First-principles data

When Bi$_{2}$RhLu$_{6}$ (P-62m) is calculated with r²SCAN, the shear modulus is 33 GPa and the Young's modulus is 86 GPa.
When Hf$_{2}$La$_{2}$O$_{7}$ pyrochlore is calculated with r²SCAN, the electronic permittivity by r2SCAN is 4.31.
When kesterite SnBeCu$_{2}$Se$_{4}$ is calculated with perturbation theory (r²SCAN), the electronic permittivity, as AMSET was given it is 11.0.
We ran r²SCAN+rVV10 on a neutral Cu vacancy in CuNb2Te4 (Pm) and found that its change of the net moment by a vacancy is 0.00 μB.
We ran Meep, on r²SCAN on IrGaSr$_{2}$O$_{6}$ (C2/m) and found that its wire-grid extinction ratio at 365 nm is 4.3 dB and its wire-grid transmittance at 365 nm is 78 %.
When BaRb$_{2}$O$_{2}$ (Pbcn) is calculated with PBE0, the electronic permittivity is 3.02, the lowest optical vibration at Γ is 29 cm⁻¹ and the highest vibration at Γ, with the longitudinal shift is 411 cm⁻¹.
We ran r²SCAN+rVV10, harmonic on PrBi3Se6 (P21/m, No. 11) and found that its lowest optical phonon at Γ (negative if imaginary) by r2SCAN is 16 cm⁻¹, its highest phonon at Γ without the LO shift by r2SCAN is 195 cm⁻¹, its lowest phonon among the waves that double the cell (negative if imaginary) by r2SCAN is 10 cm⁻¹, its most imaginary phonon (negative, or 0 if there is none) by r2SCAN is 0 cm⁻¹, its highest phonon by r2SCAN with dispersion forces is 200 cm⁻¹ and its mean phonon frequency by r2SCAN is 110 cm⁻¹.
We ran HSE06, on the structure from r²SCAN on ZrCuKS$_{3}$ (Cmcm) and found that its electronic permittivity in HSE06 is 6.29.